crystal, symmetry, system, theory, remark, calculated band gap [eV], measured
hexagonal CoTi3Zr3S2, No. 189, -, PBEsol+DMFT, -, 0.0, -
hexagonal MnO, No. 189, -, HSE06, doubtful, 0.4, MnO (Fm-3m): band gap 3.7 eV
monoclinic ordered HfS1.5Se0.5, No. 11, "isolated sheet, 3L", HSE06+D3, -, 1.6, -
LiRuO3, P21/m, "(001) surface, 7.1 Å film", GGA-PBEsol, -, 0.0, -
tetragonal Au4ScCa (110), No. 123, 10.1 Å slab, HISS, -, 0.0, -
tetragonal AuCo8 (001), No. 139, 7.1 Å slab, HISS, -, 0.0, -
In5Ge, -, "thin (010)-oriented layer, thickness ≈ 8 Å", HSE06, -, 0.0, -
rhombohedral Al3InAs2Sb2 (11-20), No. 160, 10.6 Å slab, HSE06, -, 1.2, -